Simulation summary

The (001) surface of Ag6Al in C2/m (18.8 Å film) was studied in vdW-DF2, where its E_vac − E_F equals 4.19 eV.
The (001) facet of HgNa₂F₄ in C2/m (5.1 Å slab) was studied in PBEsol, where its VBM depth below vacuum equals 6.51 eV.
The Mo_V defect in V₂Ti₂GeSi in P4mm (1 in every 8 substituted) was studied in MS1 (remark: doubtful: it includes the strain energy of another functional's geometry), where its substitution energy equals 0.26 eV.
The V_Ag⁰ defect (site 3 of 3) in Ag₃Pt₂ in P2/m (30-site supercell) was studied in r²SCAN, where its avg. 1NN radial relaxation around the defect (+ outward, − inward) equals -0.041 angstrom and its greatest distance moved by any host atom equals 0.201 angstrom.